1. MgV₂O₆ (001) on a trigonal SiO₂ (011̄1) substrate: r2SCAN+rVV10 closest atomic contact across the interface 1.63 angstrom
2. TaRu (101) on a KF (100) substrate, coincidence cell 2: r2SCAN+rVV10 closest atomic contact across the interface 2.10 angstrom, interface dipole barrier 4.10 eV
3. CaF₂ (110) on a SrBi₂Ta₂O₉ (100) substrate: r2SCAN+rVV10 closest atomic contact across the interface 2.25 angstrom
4. Immm V3B4(001) on P42/mnm MgF2(100): r2SCAN+rVV10 closest atomic contact across the interface 2.03 angstrom, interface dipole barrier -0.100 eV
5. Al (100) on a SiC (110) (F4̄3m) substrate: r2SCAN+rVV10 closest atomic contact across the interface 2.00 angstrom, interface dipole barrier -0.600 eV
6. NiGe (101) on a Ba₂ZnBi₂ (110) substrate: r2SCAN+rVV10 closest atomic contact across the interface 2.82 angstrom, interface dipole barrier 2.48 eV
7. SiTe₂ (011̄1) on an AlGaN₂ (100) [wurtzite (11-20)] substrate: r2SCAN+rVV10 closest atomic contact across the interface 1.76 angstrom, interface dipole barrier 0.359 eV
8. CuAl₂ (110) on a NbAs₂ (001) substrate: r2SCAN+rVV10 closest atomic contact across the interface 2.56 angstrom, contact potential 0.516 eV
9. Pt (111) on a Te₄O₉ (0001) substrate: r2SCAN+rVV10 closest atomic contact across the interface 2.35 angstrom, interface dipole barrier 1.55 eV
10. Ta₂O₅ (110) on a Si (100) substrate: r2SCAN+rVV10 closest atomic contact across the interface 1.66 angstrom, interface dipole barrier -0.912 eV
11. Cu (100) on a TaON (100) substrate: r2SCAN+rVV10 closest atomic contact across the interface 2.02 angstrom, interface dipole barrier -0.564 eV
12. TiGa₃ (001) on an AgLaOS (001) substrate: r2SCAN+rVV10 closest atomic contact across the interface 2.57 angstrom, interface dipole barrier -0.572 eV
13. Pt (111) on a BeSiN₂ (100) substrate: r2SCAN+rVV10 closest atomic contact across the interface 2.08 angstrom, interface dipole barrier 0.730 eV
14. Au (111) on a BaSe₃ (100) substrate: r2SCAN+rVV10 closest atomic contact across the interface 2.62 angstrom, interface dipole barrier 0.467 eV
15. LiPd (101̄0) on a KMgH₃ (100) substrate, coincidence cell 4: r2SCAN+rVV10 closest atomic contact across the interface 1.75 angstrom
16. Ta₂C (011̄1) on a MgO (100) substrate: r2SCAN+rVV10 closest atomic contact across the interface 2.16 angstrom, interface dipole barrier 1.89 eV
17. Pt₃Ge₂ (100) on a BeSe (110) substrate, coincidence cell 3: r2SCAN+rVV10 closest atomic contact across the interface 2.29 angstrom, interface dipole barrier 0.337 eV
18. Mo₃B₂ (110) on a t-HfO₂ (100) substrate, coincidence cell 2: r2SCAN+rVV10 closest atomic contact across the interface 2.13 angstrom, interface dipole barrier 1.78 eV
19. Al (100) on an YF₃ (010) substrate: r2SCAN+rVV10 closest atomic contact across the interface 2.00 angstrom, interface dipole barrier 0.880 eV
20. CuAu₃ (110) on a SiGe (110) substrate: r2SCAN+rVV10 closest atomic contact across the interface 2.43 angstrom, interface dipole barrier -0.0792 eV
21. P63/mmc Cd(10-10) on Pnnm In4Se3(010): r2SCAN+rVV10 closest atomic contact across the interface 2.73 angstrom, interface dipole barrier -0.128 eV
22. ZnO (112̄0) on a Cu₃VS₄ (100) substrate: r2SCAN+rVV10 closest atomic contact across the interface 1.88 angstrom
23. Im-3m Mo(110) on R3m InGaZnO4(11-20): r2SCAN+rVV10 closest atomic contact across the interface 1.95 angstrom, interface dipole barrier 0.674 eV
24. Au (110) on a BaCu₂Se₂ (101) substrate: r2SCAN+rVV10 closest atomic contact across the interface 2.56 angstrom, interface dipole barrier 0.529 eV
25. R-3m Sb(0001) on Fmmm Rb2P3(111): r2SCAN+rVV10 closest atomic contact across the interface 3.44 angstrom, interface dipole barrier 1.52 eV
26. Pd₇Se₂ (001) on a LaCuOS (001) substrate: r2SCAN+rVV10 closest atomic contact across the interface 2.41 angstrom, interface dipole barrier 0.938 eV
27. TiAlN₂ (001) [rock salt (100)] on an AlGaAs₂ (001) [zincblende (100)] substrate: r2SCAN+rVV10 closest atomic contact across the interface 2.55 angstrom, interface dipole barrier -2.63 eV
28. Pm-3m HoRh(110) on F-43m AlP(110): r2SCAN+rVV10 closest atomic contact across the interface 2.40 angstrom, interface dipole barrier -0.693 eV
29. Cu (111) on a CrSi₂ (101̄0) substrate: r2SCAN+rVV10 closest atomic contact across the interface 2.24 angstrom
30. Fd-3m Si(111) on P-3m1 MgAl2C2(0001): r2SCAN+rVV10 closest atomic contact across the interface 1.92 angstrom
31. NiAl (111) on a rhombohedral Al₂O₃ (0001) substrate: r2SCAN+rVV10 closest atomic contact across the interface 1.81 angstrom, interface dipole barrier 1.40 eV
32. V (100) on a ZnTe (100) substrate, coincidence cell 2: r2SCAN+rVV10 closest atomic contact across the interface 2.54 angstrom, interface dipole barrier 0.150 eV